Calculated properties

crystal  system  method  remark  result
α-quartz SiO2(0001) slab with geminal silanols at 9.7 per nm²  band of the bend of OH bonded to Si (mixed with the symmetric Si-O stretch of OH bonded to Si; the lower in wavenumber of 2 such; one mode per cell) at the reacting site after the step O-H* + HfCl4 → O-HfCl3* + HCl, cell covering 1.4 square nanometres  DFT (PBEsol)  not checked against measurements; the product may have lower forms; less sure, as it couples to atoms that were held  IR intensity per cell from the dynamic dipole normal to the surface 60 km/mol
Si(001)-(2×1):H surface (termination intact outside the sites involved)  band of the bend of GeH bonded to Ge and two Si (2 modes per cell) at the reacting site after the step SiH3CH3(g) → SiH2CH3* + H* (at the two atoms of one dimer (bare Ge and bare Ge)), cell covering 2.4 square nanometres  rev-vdW-DF2  not checked against measurements; the product may have lower forms  IR intensity per cell from the dynamic dipole normal to the surface 0.5 km/mol
amorphous InGaZnO4 with 6.9 OH per nm²  band of the bend of OH bonded to Al and In (one mode per cell) at the reacting site before the step O-H* + O-AlMe2* → (O)2AlMe* + CH4 (earlier: AlMe3 monomer binds at O-H and loses Me as CH4), 1.2 nm² cell  r²SCAN+rVV10  not checked against measurements; one small patch, and a learned potential made the glass; noisy force constants  IR intensity per cell from the dynamic dipole normal to the surface 74 km/mol
β-Si3N4(0001) functionalized with NH2 at 6.0/nm² and NH at 6.0/nm²  band of the N-H stretch of weakly hydrogen-bonded NH bonded to two Si (2 modes per cell) at the reacting site before the step Ru(dmbd)(CO)3 → Ru(dmbd)(CO)2* + CO (dmbd = 2,3-dimethylbutadiene), cell covering 1.5 square nanometres  DFT (PBEsol)  not checked against measurements; rough, from few k-points  per-cell infrared absorption intensity summed over x and y in the surface plane 870 km/mol